rVV10 run on scandium thiophosphate (P-1), sheet, 1 layer thick finished: me* = 1.16 m_e
r²SCAN run on In2AlGa3P6 (Cm) finished: average nearest-neighbor distance around Ga (CN = 4) = 2.444 Å, average nearest-neighbor distance around Al (CN = 4) = 2.434 Å